Simulation summary

formula, case, method, remark, result
non-crystalline GeS2, "reaction Ge-S + HBr → Ge-Br + H-S of one molecule with one Ge-S bond, post-reaction structure for a 2.21 Å scissile bond chosen as representative, where the attacked germanium had 4 S ligands and the leaving sulfur bound 2 Ge at 98° to the bond", r²SCAN+rVV10, a learned potential made the glass; other bonds change too, QTAIM charge of the attacked Ge center 1.36 e; net Bader charge on the departing S -0.39 e; Bader charge on the Br atom of the molecule -0.41 e; QTAIM charge of the transferred H atom 0.04 e
non-crystalline GeSe, "reaction Ge-Ge + H2O → Ge-OH + H-Ge of one molecule with one Ge-Ge bond, at one 2.59 Å bond picked for a low transition state and for a low product, with the attacked Ge bonded to 2 Se and 1 Ge, and the leaving Ge to 3 Se and 1 Ge at angles of 107°, 116° and 122° to the bond, with the molecule beside it, before it reacts", r²SCAN+rVV10, a learned potential made the glass, QTAIM charge of the attacked Ge center 0.47 e; net Bader charge on the departing Ge 0.66 e; Bader charge on the O atom of the molecule -1.24 e; QTAIM charge of the transferred H atom 0.61 e